First-principles data

## glassy Al0.5Si0.35Sc0.15O1.68
r2SCAN meta-GGA results
remark: a learned potential made the glass
formation energy: -3.111 eV per atom

## glassy Se0.48Ge0.32As0.2
r²SCAN+D3 results
remark: a learned potential made the glass
formation energy: -0.0885 eV per atom

## glassy silicon titanium oxynitride (Ti/(Si+Ti) = 0.06, N/(N+O) = 0.09)
r2SCAN meta-GGA results
remark: a learned potential made the glass
formation energy: -2.711 eV per atom

## glassy S0.38Se0.33Sb0.29
r²SCAN+rVV10 results
remark: a learned potential made the glass
formation energy: -0.0971 eV per atom

## glassy Te0.55As0.27Ge0.18
r²SCAN+D3 results
remark: a learned potential made the glass
formation energy: 0.0860 eV per atom

## glassy Te0.59S0.23Ga0.12Si0.06
r²SCAN+D3 results
remark: a learned potential made the glass
formation energy: -0.205 eV per atom

## glassy Te0.76Sb0.14Ge0.1
r²SCAN+D3 results
remark: a learned potential made the glass
formation energy: 0.0502 eV per atom

## glassy Al0.52Si0.4Sr0.08O1.66
r2SCAN meta-GGA results
remark: a learned potential made the glass
formation energy: -3.055 eV per atom

## glassy Se0.625Ge0.135Sb0.13Ga0.11
r²SCAN+D3 results
remark: a learned potential made the glass
formation energy: -0.304 eV per atom

## glassy Se0.564S0.266Sb0.12Ge0.05
r²SCAN+D3 results
remark: a learned potential made the glass
formation energy: -0.0176 eV per atom

## glassy silicon magnesium oxynitride (Mg/(Si+Mg) = 0.22, N/(N+O) = 0.32)
r2SCAN meta-GGA results
remark: a learned potential made the glass
formation energy: -2.238 eV per atom

## glassy As0.46S0.448Se0.092
r²SCAN+D3 results
remark: a learned potential made the glass
formation energy: -0.0510 eV per atom

## amorphous Al38Si33La29 oxide
r2SCAN meta-GGA results
remark: a learned potential made the glass
formation energy: -3.255 eV per atom

## glassy Te0.69Ge0.22Si0.09
r²SCAN+D3 results
remark: a learned potential made the glass
formation energy: 0.0438 eV per atom

## glassy Si0.71Y0.29O1.86
r2SCAN meta-GGA results
remark: a learned potential made the glass
formation energy: -3.154 eV per atom

## glassy Te0.66Ge0.34
r²SCAN+D3 results
remark: a learned potential made the glass
formation energy: 0.0517 eV per atom

## amorphous Si66Ta27Ti7 oxide
r2SCAN meta-GGA results
remark: a learned potential made the glass
formation energy: -2.934 eV per atom

## glassy Si0.57Ta0.23Al0.2O2.02
r2SCAN meta-GGA results
remark: a learned potential made the glass
formation energy: -2.938 eV per atom

## glassy Si0.65Ta0.35O2.17
r2SCAN meta-GGA results
remark: a learned potential made the glass
formation energy: -2.921 eV per atom

## amorphous Sr55Si23Al22 oxide
r2SCAN meta-GGA results
remark: a learned potential made the glass
formation energy: -3.168 eV per atom

## glassy As0.47Se0.415Si0.115
r²SCAN+D3 results
remark: a learned potential made the glass
formation energy: -0.0757 eV per atom

## glassy Te-Si (20 at.% Si, balance Te)
r²SCAN+D3 results
remark: a learned potential made the glass
formation energy: 0.0500 eV per atom

## glassy silicon aluminum yttrium oxynitride (Al/(Si+Al+Y) = 0.28, Y/(Si+Al+Y) = 0.14, N/(N+O) = 0.22)
r2SCAN meta-GGA results
remark: a learned potential made the glass
formation energy: -2.621 eV per atom

## glassy Te0.5Ge0.31As0.19
r²SCAN+D3 results
remark: a learned potential made the glass
formation energy: 0.0639 eV per atom

## glassy aluminum silicon oxynitride (Si/(Al+Si) = 0.39, N/(N+O) = 0.32)
r2SCAN meta-GGA results
remark: a learned potential made the glass
formation energy: -2.38 eV per atom

## glassy Se0.348Ge0.31Sb0.25Te0.092
r²SCAN+D3 results
remark: a learned potential made the glass
formation energy: -0.0515 eV per atom

## glassy Al0.5La0.26Si0.24O1.62
r2SCAN meta-GGA results
remark: a learned potential made the glass
formation energy: -3.264 eV per atom

## glassy Te0.63Ge0.37
r²SCAN+D3 results
remark: a learned potential made the glass
formation energy: 0.0495 eV per atom

## amorphous Ge22Te78
r²SCAN+D3 results
remark: a learned potential made the glass
formation energy: 0.0662 eV per atom

## glassy silicon oxynitride (N/(N+O) = 0.11)
r2SCAN meta-GGA results
remark: a learned potential made the glass
formation energy: -2.635 eV per atom

## glassy silicon titanium oxynitride (Ti/(Si+Ti) = 0.07, N/(N+O) = 0.23)
r2SCAN meta-GGA results
remark: a learned potential made the glass
formation energy: -2.421 eV per atom

## glassy Te0.59As0.27Ge0.14
r²SCAN+D3 results
remark: a learned potential made the glass
formation energy: 0.0889 eV per atom